DFT results

Compound  Symmetry  Case  expt.  Functional  Remark  Result
CaPtGe  P31m  neutral Ca-on-Pt antisite (next to 6 Ca and 3 Ge), 27-atom cell  -  PBEsol  -  mean density of states in a window of roughly ±0.4 eV centred on EF 0.452 states/eV per atom
Ag9Al2Sn  P4/mmm  aluminum-site gallium (GaAl), 1 in 4  -  HSE06  -  mean density of states in a window of roughly ±0.4 eV centred on EF 0.252 states/eV per atom
Nb4Pt  Fmmm  neutral niobium on the platinum site (NbPt), 35-atom cell  -  rev-vdW-DF2  -  mean density of states in a window of roughly ±0.4 eV centred on EF 0.978 states/eV per atom
BaAuAl2Ge  I4mm  germanium-site arsenic (AsGe), 1 in 5  -  HSE03  -  mean density of states in a window of roughly ±0.4 eV centred on EF 0.279 states/eV per atom
Nb3V8Ru  R3m  Ta substituting for Nb (next to 3 Nb, 1 Ru and 12 V), 16.7% Ta  -  r2SCAN  -  mean density of states in a window of roughly ±0.4 eV centred on EF 0.780 states/eV per atom
Ta2NbB6  P-31m  tantalum-site zirconium (ZrTa), 1 in 6  -  HSE06  -  mean density of states in a window of roughly ±0.4 eV centred on EF 0.263 states/eV per atom
Hf4InN3  P63/mmc  neutral indium on the hafnium site (InHf) (6-fold site), 48-atom cell  -  HSE06  -  mean density of states in a window of roughly ±0.4 eV centred on EF 0.179 states/eV per atom
Sr2Ag5Ga3  P-4m2  neutral missing strontium atom (VSr), 30-atom cell  -  r2SCAN  -  mean density of states in a window of roughly ±0.4 eV centred on EF 0.336 states/eV per atom
Pd5AuIn6  P2/m  neutral gold on the palladium site (AuPd) (site 1 of 3), 24-atom cell  -  PBEsol  doubtful  mean density of states in a window of roughly ±0.4 eV centred on EF 0.316 states/eV per atom
Mg2Pt9Ag  P4/mmm  magnesium-site zinc (ZnMg), 1 in 4  -  rev-vdW-DF2  -  mean density of states in a window of roughly ±0.4 eV centred on EF 0.792 states/eV per atom
TaCuAl6  P4/mmm  neutral interstitial oxygen (O_i), 32-atom cell  -  HSE06  -  mean density of states in a window of roughly ±0.4 eV centred on EF 0.377 states/eV per atom
Zr3Pt2AuAl3  P31m  neutral missing gold atom (VAu), 54-atom cell  -  PBEsol  -  mean density of states in a window of roughly ±0.4 eV centred on EF 0.576 states/eV per atom
BaPt2Cd4  P42/mnm  cadmium-site silver (AgCd), 1 in 16  -  HISS  -  mean density of states in a window of roughly ±0.4 eV centred on EF 0.277 states/eV per atom
ScIr2Ga4  R-3m  Si substituting for Ga (10-fold site), 1 in 16  -  HSE06  -  mean density of states in a window of roughly ±0.4 eV centred on EF 0.339 states/eV per atom
Pt5AlSn  P4/mmm  neutral Sn-on-Pt antisite (11-fold site), 28-atom cell  -  HSE06  -  mean density of states in a window of roughly ±0.4 eV centred on EF 0.185 states/eV per atom
SrPtAl6  P4/mmm  -  -  r2SCAN  -  mean density of states in a window of roughly ±0.4 eV centred on EF 0.274 states/eV per atom
Sr2CaAu2  P4/mbm  -  -  vdW-DF3-opt2  -  mean density of states in a window of roughly ±0.4 eV centred on EF 0.598 states/eV per atom
C40 NbSi2  P6422  Cr substituting for Nb, 11.1% Cr  -  PBEsol  -  mean density of states in a window of roughly ±0.4 eV centred on EF 0.346 states/eV per atom
β-W-type Nb3In  -  indium-site hafnium (HfIn), 1 in 8  -  HSE12  -  mean density of states in a window of roughly ±0.4 eV centred on EF 0.811 states/eV per atom
V2Te  P4/nmm  tellurium-site sulfur (S_Te), 1 in 8  -  r2SCAN+SOC  -  mean density of states in a window of roughly ±0.4 eV centred on EF 0.768 states/eV per atom
Ir3InAl2  P4/mmm  neutral missing iridium atom (VIr) (8-fold site), 24-atom cell  -  BLYP  -  mean density of states in a window of roughly ±0.4 eV centred on EF 0.281 states/eV per atom
ZrNi2Si2  I4/mmm  As substituting for Ni, 1 in 10  -  r2SCAN+rVV10  -  mean density of states in a window of roughly ±0.4 eV centred on EF 0.422 states/eV per atom
HfCo2Ga  Fm-3m  neutral cobalt on the hafnium site (CoHf), 32-atom cell  -  OFR2  -  mean density of states in a window of roughly ±0.4 eV centred on EF 0.482 states/eV per atom; near-EF spin polarization 33.24 %; total magnetization of the cell 13 Bohr magnetons; maximum local spin moment 2.075 Bohr magnetons
ScRuPtSn  I-4m2  tin-site germanium (GeSn), 1 in 8  -  TM  -  mean density of states in a window of roughly ±0.4 eV centred on EF 0.292 states/eV per atom
La2Pt4SnSi3  P-4m2  neutral lanthanum on the platinum site (LaPt) (site 1 of 3), 30-atom cell  -  PBEsol  -  mean density of states in a window of roughly ±0.4 eV centred on EF 0.470 states/eV per atom
In7N3P3As  Cm  -  -  r2SCAN  -  mean density of states in a window of roughly ±0.4 eV centred on EF 0.035 states/eV per atom
TaNb  Fd-3m  -  -  r2SCAN+SOC  -  mean density of states in a window of roughly ±0.4 eV centred on EF 1.368 states/eV per atom
Sc4AsS2  P21/m  arsenic-site silicon (SiAs), 1 in 4  -  vdW-DF3-opt2  -  mean density of states in a window of roughly ±0.4 eV centred on EF 0.626 states/eV per atom
η-Fe5Si3  -  -  ordered moment = 1.55 μB (D8_8 (Mn5Si3 type), for Fe, 0 K, 6g site)  LDA  -  mean density of states in a window of roughly ±0.4 eV centred on EF 0.964 states/eV per atom; near-EF spin polarization -40.39 %; maximum local spin moment 1.731 Bohr magnetons
Ti3Sn  Pm-3m  titanium-site arsenic (AsTi), 1 in 24  -  r2SCAN  -  mean density of states in a window of roughly ±0.4 eV centred on EF 1.249 states/eV per atom
HfTa2MoC4  I-4m2  -  -  HSE12s  -  mean density of states in a window of roughly ±0.4 eV centred on EF 0.312 states/eV per atom
W3VS7Se  P3m1  selenium-site bromine (Br_Se), 1 in 4  -  r2SCAN  -  mean density of states in a window of roughly ±0.4 eV centred on EF 0.167 states/eV per atom; near-EF spin polarization -38.89 %; total magnetization of the cell 3.219 Bohr magnetons; maximum local spin moment 0.787 Bohr magnetons